Simulation summary

With r2SCAN+rVV10, we obtain for a surface Si atom (bonded to O and 2 C, and to N of the adsorbate; 1.2 Å below the adsorbate-free surface's top heavy atom) beside reacted Sn(NMe2)4 (split into C4H12N2Sn (with no bond to the surface), C2H6N (on Si) and C3H9N (with CH3 from the slab, with no bond to the surface)) on low-cristobalite SiO₂ (101) facet carrying trimethylsilyloxy groups at 2.4/nm² and OH at 2.4/nm² (surface coverage 0.61 nm⁻²) (remark: one of several forms of this termination; other products may be lower) a bond length d(Si-O) of 1.66 Å, a bond length d(Si-C) of 1.85 Å and a r(Si_surf–N_ads) of 1.73 Å.